Computed values

| crystal | space group | system | functional | remark | surface formation energy [J/m²] |
|---|---|---|---|---|---|
| PbPt7(SO4)8 | P-1 | (100) facet | DFT-r2SCAN | perhaps lowered by a distortion | 0.48 |